Calculated properties

Formula, Space group, Case, Theory, Remark, Result
wurtzite AlN, P63mc, "Hf on Al's site next to interstitial N, charge -2, Cs symmetry, atom: the defect's N, with 5 Al, 1 Hf and 3 N as neighbours", r²SCAN, -, Einstein wavenumber ν̃_E in the stiffest direction with the remaining atoms held fixed 791 cm-1; second-highest vibrational wavenumber from the single-atom partial Hessian (all other atoms frozen) 670 cm-1; lowest vibrational wavenumber from the single-atom partial Hessian (all other atoms frozen) 588 cm-1
zinc-blende GaAs, F-43m, "Si on Ga's site, charge +1, Td symmetry, atom: the defect's Si, with 4 As as neighbours", r²SCAN, -, Einstein wavenumber ν̃_E in the stiffest direction with the remaining atoms held fixed 343 cm-1; second-highest vibrational wavenumber from the single-atom partial Hessian (all other atoms frozen) 343 cm-1; lowest vibrational wavenumber from the single-atom partial Hessian (all other atoms frozen) 343 cm-1
bixbyite indium oxide, #206, "F interstitial next to a H interstitial, charge 0, C1 symmetry, atom: the defect's H, with 1 O as neighbours", r²SCAN, -, Einstein wavenumber ν̃_E in the stiffest direction with the remaining atoms held fixed 3358 cm-1; second-highest vibrational wavenumber from the single-atom partial Hessian (all other atoms frozen) 956 cm-1; lowest vibrational wavenumber from the single-atom partial Hessian (all other atoms frozen) 923 cm-1
gallium nitride, -, "Ga-site Fe next to Ga-site Si, charge +1, C1 symmetry, atom: the defect's Si, with 4 N as neighbours", r²SCAN, -, Einstein wavenumber ν̃_E in the stiffest direction with the remaining atoms held fixed 543 cm-1; second-highest vibrational wavenumber from the single-atom partial Hessian (all other atoms frozen) 538 cm-1; lowest vibrational wavenumber from the single-atom partial Hessian (all other atoms frozen) 527 cm-1
magnesium oxide, -, "Mg-site B next to Mg-site Ti, charge +2, C1 but nearly Cs symmetry, atom: the defect's B, with 3 O and 3 Mg as neighbours", r²SCAN, -, Einstein wavenumber ν̃_E in the stiffest direction with the remaining atoms held fixed 1015 cm-1; second-highest vibrational wavenumber from the single-atom partial Hessian (all other atoms frozen) 1005 cm-1; lowest vibrational wavenumber from the single-atom partial Hessian (all other atoms frozen) 656 cm-1
4H-SiC, P63mc, "P on Si's site next to interstitial O, 4H polytype, charge +1, C1 symmetry, atom: the defect's P, with 4 C as neighbours", r²SCAN, "the defect has a further local mode, which wasn't calculated", Einstein wavenumber ν̃_E in the stiffest direction with the remaining atoms held fixed 565 cm-1; second-highest vibrational wavenumber from the single-atom partial Hessian (all other atoms frozen) 537 cm-1; lowest vibrational wavenumber from the single-atom partial Hessian (all other atoms frozen) 513 cm-1
silicon, -, "Cl interstitial, charge +1, C2 symmetry, atom: the defect's Cl, with 2 Si as neighbours", RPBE at r2SCAN's lattice, further local modes may be missing, "largest wavenumber from the one-atom partial Hessian (rest of the 64-site supercell frozen, one k-point) 385 cm-1"
beta-Si3N4, P63/m, "C on N's site next to Ge on Si's site, charge +1, C1 symmetry, atom: the defect's C, with 1 N, 2 Si and 1 Ge as neighbours", r²SCAN, -, Einstein wavenumber ν̃_E in the stiffest direction with the remaining atoms held fixed 820 cm-1; second-highest vibrational wavenumber from the single-atom partial Hessian (all other atoms frozen) 805 cm-1; lowest vibrational wavenumber from the single-atom partial Hessian (all other atoms frozen) 562 cm-1